Calculated properties

## α-cristobalite SiO2(101) with a single-silanol density of 4.9 nm⁻², band of the O-H stretch of OH bonded to Si (one mode per cell) at the reacting site before the step O-SiMe3* + Si2Cl6 → O-Si(SiCl3)Cl2* + SiMe3Cl (earlier: SiMe3(NMe2) binds at O-H and loses NMe2 as HNMe2; SiCl3 = trichlorosilyl), 1.6 nm² cell
r²SCAN+rVV10 results
remark: such values missed their lab check in r2SCAN+rVV10
harmonic vibrational frequency: 3783 cm⁻¹
anharmonic vibrational frequency in the Morse approximation: 3594 cm⁻¹
harmonic frequency ω of the deuterated analog (D for H): 2755 cm⁻¹